* Bi2Sb4Te9 (P1), neutral Te vacancy (site 6 of 9), 30-atom cell, from the pure elements: PET-MAD-S 1.6+D3(BJ) (machine-learned potential) formation energy E_f 1.80 eV
* B5NP4 (No. 8), neutral vacant B site (site 3 of 5), 30-site supercell, all Δμ = 0 relative to the elemental phases: PBEsol formation energy E_f 1.61 eV
* Ag6InSn (P4/mmm), neutral Sn vacancy, 32-atom cell, from the pure elements: MACE-MPA-0 (machine-learned potential) formation energy E_f 0.76 eV
* wurtzite aluminum nitride (No. 186), neutral vacant Al site, Al-rich limit, 36-atom supercell: optB88-vdW (remark: doubtful: it includes the strain energy of another functional's geometry) formation energy E_f 9.46 eV